First-principles data

At the DFT-LDA level, rocksalt ScN ((001)-plane biaxial strain: +4.5%) shows a lowest Γ-point phonon frequency excluding acoustic modes (imaginary reported as negative) of 149.6 1/cm. At the GFN1-xTB (tight binding) level, an atomically thin sheet of C shows a lowest Γ-point phonon frequency excluding acoustic modes (imaginary reported as negative) of 767.5 1/cm. At the GGA-PBEsol level, C1b MnPtSn (at 6 GPa) shows a lowest Γ-point phonon frequency excluding acoustic modes (imaginary reported as negative) of 185.7 1/cm. At the r²SCAN level, B2 MgSc (space group Pm3̄m, #221) (uniaxial strain ε = -1% along [110]) shows a lowest Γ-point phonon frequency excluding acoustic modes (imaginary reported as negative) of 267.8 1/cm.